crystal; space group; system; functional; net moment [μB/atom]
YMnSi; P4/nmm; -; r²SCAN; 0.66
FeCoB2; No. 11; +2.4% (010) biaxial strain, out-of-plane dimension fixed; GGA-PBEsol; 0.00
Co2Cr3MnO8; No. 166; -; r²SCAN; 0.50
MnFe5Ni6; No. 123; -; GGA-PBEsol; 1.42
VFeN2; No. 115; -; r²SCAN; 0.77
VO2(B); C2/m; -3% uniaxial strain along [100], other dimensions held; GGA-PBEsol; 0.33
Co10B4CTe; No. 97; biaxially strained by -3% in the (001) plane; GGA-PBE; 0.15
V3CP; Cmcm; -; GGA-PBE; 0.00
Li2CoTiO4; No. 2; -; LDA+U; 0.38
NiCo5Pd2; No. 156; biaxially strained by +3% in the (0001) plane; LDA; 1.13
VReS4; No. 164; biaxially strained by +1% in the (0001) plane; LDA; 0.00
Na2InCrO4; C2/m; -; r²SCAN; 0.38